delafossite AgScO2 (R-3m) was studied in DD-r2SCANH with spin-orbit coupling, where its energy by which the lowest direct gap exceeds the band gap with the DD-r2SCANH functional equals 0.67 eV.
Be$_{5}$Ga$_{2}$N$_{2}$S$_{5}$ (R3m) was studied in DD-r2SCANH with spin-orbit coupling, where its energy by which the lowest direct gap exceeds the band gap with the DD-r2SCANH functional equals 0.00 eV.
InAlSe$_{3}$ (Cm) was studied in DD-r2SCANH with spin-orbit coupling, where its energy by which the lowest direct gap exceeds the band gap with the DD-r2SCANH functional equals 0.09 eV.
Within DD-r2SCANH with spin-orbit coupling, BaLa4Si3O13 (P-6) is found to have an energy by which the lowest direct gap exceeds the band gap with the DD-r2SCANH functional of 0.00 eV.
delafossite copper scandium oxide (R$\bar{3}$m) was studied in DD-r2SCANH with spin-orbit coupling, where its energy by which the lowest direct gap exceeds the band gap with the DD-r2SCANH functional equals 0.04 eV.
Ti$_{3}$SnO$_{8}$ (Immm) was studied in DD-r2SCANH with spin-orbit coupling, where its energy by which the lowest direct gap exceeds the band gap with the DD-r2SCANH functional equals 0.00 eV.
Li2GeSe3 (Imm2) was studied in DD-r2SCANH with spin-orbit coupling, where its energy by which the lowest direct gap exceeds the band gap with the DD-r2SCANH functional equals 0.08 eV.
Within DD-r2SCANH with spin-orbit coupling, RaSiO$_{3}$ (P2$_{1}$2$_{1}$2$_{1}$) is found to have an energy by which the lowest direct gap exceeds the band gap with the DD-r2SCANH functional of 0.15 eV.